Computed values

Q: What does HSE06 with spin-orbit coupling give for BiInSeS₂ (space group Pnma)?
A: The band gap by HSE06 with spin-orbit coupling is 1.43 eV, the inversion energy by HSE06 (negative if inverted) is 1.64 eV and the topological band gap by HSE06 is 0.00 eV.

Q: What does HSE06 with spin-orbit coupling give for Zn₂SiTe₄ (space group I4̄)?
A: The band gap by HSE06 with spin-orbit coupling is 1.17 eV, the inversion energy by HSE06 (negative if inverted) is 1.55 eV and the topological band gap by HSE06 is 0.00 eV.

Q: What does HSE06 with spin-orbit coupling give for Sn5Se6 (space group R-3m)?
A: The band gap by HSE06 with spin-orbit coupling is 0.00 eV, the inversion energy by HSE06 (negative if inverted) is -0.19 eV and the topological band gap by HSE06 is 0.00 eV.

Task: estimate the HSE06 with spin-orbit coupling result for Bi₂In₂Se₅ (space group P3̄m1).
Answer: band gap by HSE06 with spin-orbit coupling 0.14 eV and inversion energy by HSE06 (negative if inverted) 0.14 eV